DFT results

LDA predicts that CoFeNi₂ (Cm) has a formation energy from the elements of 0.0 eV/atom.

rSCAN predicts that cubic BTO has a formation energy from the elements of -3.4 eV/atom. Experiment gives BaTiO3 (P4mm) a formation enthalpy of -394.8 kcal/mol, or -3.424 eV/atom.

r²SCAN gives HfPdTe₄ (P2/m) (remark: doubtful: it includes the strain energy of another functional's geometry) a formation energy from the elements of -0.6 eV/atom.

PET-MAD-S 1.6 (machine-learned potential) predicts that cesium bromide (P6₃/mmc) has a formation energy from the elements of -2.1 eV/atom. Measurements on CsBr (Pm-3m) find a formation enthalpy of -405.8 kJ/mol (298 K).